First-principles data

r2SCAN+rVV10 gives the reaction Ru(EtCp)2 → C14H17Ru* + H* (by C-H scission, and then H2O leaves to the gas; Ru(EtCp)2 = bis(ethylcyclopentadienyl)ruthenium) at a full inhibitor layer of butanethiol (bound by BuSH + OH* → C4H9S* + H2O; 4.1 per nm²), less one molecule per cell, on Mo native oxide, modeled as a-MoO$_{3}$ with 4.1 OH/nm² (slab cell with a surface area of 1.46 nm²) (remark: one patch of a glass that a learned potential made) a r‡(H–O) for the reacting atoms of 1.33 Å, a r‡(C–O) for the reacting atoms of 1.31 Å and a r‡(C–H) for the reacting atoms of 2.30 Å. r2SCAN+rVV10 predicts that the reaction [C8H17O3P]H* + MoO2Cl2 → [C8H17O3P]MoOCl2(OH)* at a full inhibitor layer of octylphosphonic acid (bound by OctPO3H2 → PC8H18O3* + ½ H2; 5.0 per nm²), less one molecule per cell, on pristine TiN(100) (slab cell with a surface area of 1.78 nm²) (remark: its electronic state is in doubt) has a smaller reactive H-O separation at the transition state of 1.11 Å, a longer of the two H-O distances involved in the reaction at the transition state of 1.38 Å and a r‡(Mo–O) for the reacting atoms of 2.18 Å.